Simulation summary

We ran harmonic transition-state theory on optB88-vdW//rev-vdW-DF2 on MoO(OH)Br₂* → MoO₂Br₂* + H* on the Mo/Si-terminated (110) surface of tetragonal MoSi₂ (remark: the same calculation in rev-vdW-DF2 missed its lab check on barriers) and found that its log10 kf(200 °C) in s⁻¹ is 5.3, its log10 kf(300 °C) in s⁻¹ is 6.6, its log10 kf(400 °C) in s⁻¹ is 7.5 and its lg(k_rev/s⁻¹) at 300 °C, site-normalised, unit coverages is 5.4.
We ran harmonic transition-state theory on optB88-vdW//rev-vdW-DF2 on dissociation of adsorbed CH₃CHCH₂ into CH₂CHCH₂* and H* on Al-terminated NiAl(100) (remark: the same calculation in rev-vdW-DF2 missed its lab check on barriers) and found that its log10 kf(200 °C) in s⁻¹ is 3.9, its log10 kf(300 °C) in s⁻¹ is 5.5, its log10 kf(400 °C) in s⁻¹ is 6.6, its lg(k_rev/s⁻¹) at 300 °C, site-normalised, unit coverages is 1.6 and its common logarithm of the reaction probability per molecule striking the surface from the gas at 300 °C is 0.0.
When adsorbed SiH₃Cl → adsorbed SiH₂Cl + adsorbed H on Co/Si-terminated CoSi(100) bearing 3.2 Me-amd ligands per nm² (1.56 nm² cell, Me-amd: N,N'-dimethylacetamidinate) is calculated with harmonic transition-state theory on optB88-vdW//rev-vdW-DF2 (remark: the same calculation in rev-vdW-DF2 missed its lab check on clean surfaces' barriers; the surface itself rearranges; the layer rearranges into a higher form than its reference, and a lower one may exist; it may split as it lands; the layer has a lower arrangement that the search missed), the log10 kf(200 °C) in s⁻¹ is 11.5, the log10 kf(300 °C) in s⁻¹ is 11.9 and the log10 kf(400 °C) in s⁻¹ is 12.1.
We ran harmonic transition-state theory on r2SCAN+rVV10//rev-vdW-DF2 on the reaction Ru(Me-amd)2(CO)2* → Ru(Me-amd)2(CO)* + CO* on Ru(0001) precovered with 10.1 H per nm² (1.59 nm² cell, Me-amd: N,N'-dimethylacetamidinate) (remark: the same calculation in rev-vdW-DF2 missed its lab check on clean surfaces' barriers; the search may have missed a lower arrangement of the layer; may be too fast, as any rise to the separated fragments isn't counted) and found that its log10 kf(400 °C) in s⁻¹ is 10.0.
When the reaction Sc(Me-amd)3* + H* → Sc(Me-amd)2* + HMe-amd* on Al/Sc-terminated Al3Sc(111) precovered with 6.9 H per nm² (2.03 nm² cell, HMe-amd: N,N'-dimethylacetamidine, Me-amd: N,N'-dimethylacetamidinate) is calculated with harmonic transition-state theory on rev-vdW-DF2 (remark: this method missed its lab check on clean surfaces' barriers; the search may have missed a lower arrangement of the layer; the barrier may be too low, as DFT didn't follow the whole path; a lower path may have been missed; only an estimate, as no saddle converged; may be too fast, as any rise to the separated fragments isn't counted), the log10(kf/s⁻¹) at 200 °C, per site at unit coverages is -0.1, the log10(kf/s⁻¹) at 300 °C, per site at unit coverages is 2.2 and the log10(kf/s⁻¹) at 400 °C, per site at unit coverages is 3.9.
When the reaction Zr(MeCp)(CH3)* → Zr(MeCp)* + CH3* on Si-terminated ZrSi2(021) (axes c < a < b) is calculated with harmonic transition-state theory on rev-vdW-DF2 (remark: this method missed its lab check on barriers), the log10 kf(200 °C) in s⁻¹ is 10.8, the log10 kf(300 °C) in s⁻¹ is 11.2, the log10 kf(400 °C) in s⁻¹ is 11.5 and the lg(k_rev/s⁻¹) at 300 °C, site-normalised, unit coverages is 1.1.
When the reaction Cu(P(CH3)3)(Cp)* → Cu(P(CH3)3)* + (Cp)* on Al/Cu-terminated θ-CuAl2(101) is calculated with harmonic transition-state theory on optB88-vdW//rev-vdW-DF2 (remark: the same calculation in rev-vdW-DF2 missed its lab check on barriers; a bond is so stretched that an adsorbate may be little more than its pieces; the saddle has no imaginary mode on a rigid slab), the log10 kf(200 °C) in s⁻¹ is 11.7, the log10 kf(300 °C) in s⁻¹ is 11.8 and the log10 kf(400 °C) in s⁻¹ is 11.9.
When dissociation of adsorbed CH₃CHCH₂ into CH₃CCH₂* and H* on Al-terminated Ni₂Al₃(101̄1) is calculated with harmonic transition-state theory on RPBE//rev-vdW-DF2, the log10 kf(200 °C) in s⁻¹ is 0.7, the log10 kf(300 °C) in s⁻¹ is 2.9, the log10 kf(400 °C) in s⁻¹ is 4.5, the lg(k_rev/s⁻¹) at 300 °C, site-normalised, unit coverages is 7.3 and the common logarithm of the reaction probability per molecule striking the surface from the gas at 300 °C is -6.6.
When (CH₃)₂NNH₂* dissociation to CH₃N(CH₂)NH₂* + H* on CO/Mo(110) with 10.7 CO species/nm² (simulation cell of 1.12 nm² in the surface plane) is calculated with harmonic transition-state theory on RPBE//rev-vdW-DF2 (remark: the barrier may be too high, as the path starts above the reactants' lowest state; may be too fast, as any rise to the separated fragments isn't counted; further bonds break past the saddle; the reactant is unbound in this method, so this means little), the log10 kf(200 °C) in s⁻¹ is 8.7, the log10 kf(300 °C) in s⁻¹ is 9.6 and the log10 kf(400 °C) in s⁻¹ is 10.2.
When the cleavage of (CH₃)₂NNH₂* into CH₃N(CH₂)NH₂* and H* on the (111) face of iridium predosed with 2.5 Me-amd per square nanometre (1.61 nm² cell, Me-amd: N,N'-dimethylacetamidinate) is calculated with harmonic transition-state theory on RPBE//rev-vdW-DF2 (remark: may be too fast, as any rise to the separated fragments isn't counted; the reactant is unbound in this method, so this means little), the log10 kf(200 °C) in s⁻¹ is 3.5, the log10 kf(300 °C) in s⁻¹ is 5.1 and the log10 kf(400 °C) in s⁻¹ is 6.3.
When the reaction Al(N(CH3)2)2* + Ti(CH3)Cl3* → Al(N(CH3)2)2Cl* + Ti(CH3)Cl2* on Al-terminated Al3Ti(110) is calculated with harmonic transition-state theory on rev-vdW-DF2 (remark: this method missed its lab check on barriers), the log10(kf/s⁻¹) at 200 °C, per site at unit coverages is 6.2, the log10(kf/s⁻¹) at 300 °C, per site at unit coverages is 7.4, the log10(kf/s⁻¹) at 400 °C, per site at unit coverages is 8.1 and the lg(k_rev/s⁻¹) at 300 °C, site-normalised, unit coverages is 8.2.
We ran harmonic transition-state theory on r2SCAN+rVV10//rev-vdW-DF2 on the reaction Al(N(CH3)2)(CH3)2* → Al(CH3)2* + N(CH3)2* on Al-terminated D023-ZrAl3(110) (remark: the same calculation in rev-vdW-DF2 missed its lab check on barriers) and found that its log10 kf(200 °C) in s⁻¹ is 2.1, its log10 kf(300 °C) in s⁻¹ is 4.1, its log10 kf(400 °C) in s⁻¹ is 5.5, its lg(k_rev/s⁻¹) at 300 °C, site-normalised, unit coverages is 2.6 and its common logarithm of the reaction probability per molecule striking the surface from the gas at 300 °C is 0.0.
When Hf(NH₂)I₄(ads) → HfI₄(ads) + NH₂(ads) on mixed-terminated (Hf/N) HfN(100) is calculated with harmonic transition-state theory on r2SCAN+rVV10//rev-vdW-DF2 (remark: the same calculation in rev-vdW-DF2 missed its lab check on barriers), the log10 kf(200 °C) in s⁻¹ is 1.1, the log10 kf(300 °C) in s⁻¹ is 3.2, the log10 kf(400 °C) in s⁻¹ is 4.6 and the lg(k_rev/s⁻¹) at 300 °C, site-normalised, unit coverages is 2.4.
When the dissociation of adsorbed IrCl₃ into adsorbed IrCl₂ and adsorbed Cl on the Si-terminated (011) surface of IrSi (b < a < c setting) precovered with 7.6 Si per nm² (simulation cell of 1.57 nm² in the surface plane) is calculated with harmonic transition-state theory on r2SCAN+rVV10//rev-vdW-DF2 (remark: the same calculation in rev-vdW-DF2 missed its lab check on clean surfaces' barriers; an adsorbed state may be short-lived; it may split as it lands; no saddle, as the path falls straight to the products; may be too fast, as any rise to the separated fragments isn't counted), the log10 kf(200 °C) in s⁻¹ is 11.8, the log10 kf(300 °C) in s⁻¹ is 12.0 and the log10 kf(400 °C) in s⁻¹ is 12.2.
We ran harmonic transition-state theory on rev-vdW-DF2 on N₂O* → N₂* + O* on Rh(111) precovered with 9.9 O/nm² (simulation cell of 1.01 nm² in the surface plane) (remark: this method missed its lab check on clean surfaces' barriers; the barrier may be far too high, as the path may not begin at the reactant's lowest pose; the layer rearranges into a higher form than its reference, and a lower one may exist; the search may have missed a lower arrangement of the layer) and found that its log10 kf(200 °C) in s⁻¹ is 0.1, its log10 kf(300 °C) in s⁻¹ is 1.9, its log10 kf(400 °C) in s⁻¹ is 3.2 and its log₁₀ of the reaction probability per gas-surface collision at 300 °C, without blocking by the layer is -10.6.
We ran harmonic transition-state theory on optB88-vdW//rev-vdW-DF2 on the reaction Ti(CH3CH(CH3)O)2N* → Ti(CH3CH(CH3)O)N* + CH3CH(CH3)O* on N/Ti-terminated TiN(100) (remark: the same calculation in rev-vdW-DF2 missed its lab check on barriers) and found that its log10 kf(200 °C) in s⁻¹ is -6.2, its log10 kf(300 °C) in s⁻¹ is -3.0, its log10 kf(400 °C) in s⁻¹ is -0.8 and its lg(k_rev/s⁻¹) at 300 °C, site-normalised, unit coverages is 8.8.